When monoclinic La3Co2Ga3 (space group C2/m) is calculated with r²SCAN, the magnetic moment per atom is 0.0 μB/atom.
When triclinic RbSeS4 (space group P-1) is calculated with HSE06, the calculated Eg is 1.8 eV.